Simulation summary

Calculations on the first transition state in the aqueous cleavage of the Si-O bond of Si(OH)3-OGe(OH)3 (a cluster model of SiGe's oxide) by HF with H3PO4 (3 further explicit waters, etchant at 1 mol/L, its parts already together, associative path; at this point: Si-F forms and H transfer) with ωB97M-V/SMD//B3LYP-D4 yield a Wiberg bond order between the central Si and the leaving O of 0.72, a partial charge on the central Si from IAO population analysis of 1.92 e, a q_IAO(leaving O) of -0.98 e and a Si-F Wiberg bond order (forming bond) of 0.21. Calculations on the TS2 structure on the Si–O cleavage pathway of SiF3-OSiH3 (a molecular model of SiO2) reacting with H3PO4 in water (4 further explicit waters, etchant at 1 mol/L, associative path; at this point: Si-O forms) with ωB97M-V/SMD//B3LYP-D4 yield a Wiberg bond order between the central Si and the leaving O of 0.64, a partial charge on the central Si from IAO population analysis of 2.00 e, a q_IAO(leaving O) of -1.00 e and a Si-O Wiberg bond order (forming bond) of 0.06. With ωB97M-V/SMD//B3LYP-D4, we obtain for the intermediate for Si-O bond breaking in SiO2 wet etching by aqueous F⁻ (cluster model Si(OSiH3)2F-OSiH3) (3 further explicit waters, etchant at 1 mol/L, associative path; at this point: adduct) a Wiberg bond order between the central Si and the leaving O of 0.66, a partial charge on the central Si from IAO population analysis of 1.93 e and a q_IAO(leaving O) of -1.00 e. Calculations on Int-1 of uncatalysed aqueous hydrolysis of Si–O in the SiO2 model cluster SiF3–OSi(OH)3 (no further explicit waters, etchant at 1 mol/L, associative path; at this point: adduct) with ωB97M-V/SMD//B3LYP-D4 yield a Wiberg bond order between the central Si and the leaving O of 0.71, a partial charge on the central Si from IAO population analysis of 2.07 e and a q_IAO(leaving O) of -1.03 e.